{"formula": "V3Co2BeN", "sg": "Fd-3m", "xc": "a learned potential, at 300 K with vibrations, on a structure that the potential relaxed and DFT didn't", "V(300 K) from an ML potential including phonons [A^3/atom]": 10.43}
{"formula": "triclinic LiMg₁₁HgAu₅Al₆O₂₄", "sg": "No. 2", "xc": "r²SCAN+rVV10", "theoretical density [g/cc]": 6.78}
{"formula": "tetragonal CsRb₂BaBi₄O₁₂", "sg": "No. 123", "xc": "G₀W₀@r²SCAN", "G0W0 band narrowing at the Fermi level (r2SCAN starting point) [%]": -26, "G0W0 occupied bandwidth (r2SCAN starting point) [eV]": 12.38, "G0W0 quasiparticle weight at the Fermi level (r2SCAN starting point)": 0.61}
{"formula": "rhombohedral MoTeO₆", "sg": "No. 148", "xc": "r²SCAN", "volume [A^3/atom]": 12.1}